{"formula": "clean Mo(110) surface", "case": "reaction Ru(EtCp)(dmpd) → C14H19Ru* + H* (by C-H scission; Ru(EtCp)(dmpd) = (2,4-dimethylpentadienyl)(ethylcyclopentadienyl)ruthenium), 1.12 nm² cell, gas at 10 Pa", "xc": "transition-state theory on rev-vdW-DF2//r²SCAN+rVV10", "remark": "this method missed its lab check on sticking probabilities; a lower path may exist; crowded by its periodic images; the adsorbed molecule has a nearly broken bond", "Arrhenius parameter E_a for the rate constant from the adsorbed state at 250 °C [eV]": 0.61, "log k (base 10, k in s⁻¹) for the surface reaction from the adsorbed state at 250 °C": 6.9}
{"formula": "a-SiO2 slab with 4.1 surface OH per nm²", "case": "reaction OH* + Si(OH)(OtBu)3 → C12H27O4Si* + H2O (Si(OH)(OtBu)3 = tris(tert-butoxy)(hydroxy)silane) at a full inhibitor layer of (dimethylamino)trimethylsilane (bound by SiMe3(NMe2) + H* → SiC3H9* + C2H7N; 2.8 per nm²), less one molecule per cell,, 1.45 nm² cell, gas at 10 Pa", "xc": "transition-state theory on optB88-vdW//r²SCAN+rVV10", "remark": "not checked against measurements; one patch of a glass that a learned potential made; the slab has a lower form; with estimated vibrations", "Arrhenius parameter E_a for the rate constant from the adsorbed state at 250 °C [eV]": 1.47, "log k (base 10, k in s⁻¹) for the surface reaction from the adsorbed state at 250 °C": -1.7, "lg(k_rev/s⁻¹), T = 250 °C": 7.3, "Arrhenius activation energy of the gaseous product's desorption step, 250 °C [eV]": 0.28, "base-10 logarithm of the product desorption rate constant in s⁻¹ at 250 °C": 9.4, "decadic logarithm of the reaction probability per incident molecule at 250 °C": -10.0}
{"formula": "a-HfO2 slab with 6.7 surface OH per nm²", "case": "reaction HfCl4 → HfCl3* + Cl* at a full inhibitor layer of hexafluoroacetylacetone (enol) (bound by Hhfac + OH* → C5HO2F6* + H2O; 2.5 per nm²), less one molecule per cell,, 1.19 nm² cell, gas at 10 Pa", "xc": "transition-state theory on optB88-vdW//r²SCAN+rVV10", "remark": "not checked against measurements; one patch of a glass that a learned potential made; the reference layer relaxed to a lower form; with estimated vibrations", "Arrhenius parameter E_a for the rate constant from the adsorbed state at 250 °C [eV]": 0.42, "log k (base 10, k in s⁻¹) for the surface reaction from the adsorbed state at 250 °C": 7.9, "lg(k_rev/s⁻¹), T = 250 °C": 5.3, "log10 of forward reaction events per site per second at 250 °C, disregarding the reverse reaction": 4.1}
{"formula": "clean (100) surface of TiN", "case": "reaction [C4H11O3Si]* + Mo(CO)6 → [C4H11O3Si]Mo(CO)5* + CO at a full inhibitor layer of butyltrihydroxysilane (bound by Si(nBu)(OH)3 → SiC4H11O3* + ½ H2; 5.6 per nm²), less one molecule per cell,, 1.78 nm² cell, gas at 10 Pa", "xc": "transition-state theory on optB88-vdW//r²SCAN+rVV10", "remark": "not checked against measurements; a higher saddle may lie on the way; a structure isn't fully relaxed; from a constrained structure, not a true saddle; its electronic state is in doubt; with estimated vibrations", "Arrhenius parameter E_a for the rate constant from the adsorbed state at 250 °C [eV]": 2.96, "log k (base 10, k in s⁻¹) for the surface reaction from the adsorbed state at 250 °C": -17.9}